When a Ga atom (bonded to 4 O; 2.41 Å from the defect) at an O vacancy holding two H (charge +2; as one H on metal and a hydroxyl; the missing O was bonded to 4 Ga; nearest metals Ga at 1.8 Å, Ga at 2.0 Å, Ga at 2.2 Å, Ga at 2.2 Å and Ga at 3.3 Å) in amorphous indium gallium oxide with an atomic In:Ga ratio of 1:2 is calculated with HSE06 on r²SCAN geometries (remark: such values missed their lab check; a learned potential made the glass), the ⁷¹Ga quadrupolar coupling constant C_Q is 30.4 MHz.
We ran r²SCAN with semicore states on a Ga atom (bonded to 4 O at 1.85 to 1.87 Å) in glassy Ga<sub>2</sub>O<sub>3</sub> (defect-free, quenched sample 2) (remark: such values missed their lab check; a learned potential made the glass) and found that its ⁷¹Ga quadrupolar coupling constant C_Q is 11.0 MHz.